DFT results

formula, theory, "Ru-H distance (new bond, first product) [Å]", Ru–H Mayer bond order in the first product (new bond), first product's Hirshfeld charge on ruthenium [e], length of the newly formed Si–C bond in the second product [Å], second-product Mayer bond order for the newly created Si–C bond, Si Hirshfeld charge (product 2) [e]
the gas-phase ligand exchange Ru(C2H5)Cp(CO)2 + SiH(CH3)3 → RuHCp(CO)2 + Si(CH2CH3)(CH3)3, ωB97X-D3(BJ), 1.58, 0.82, 0.26, 1.88, 1.07, 0.38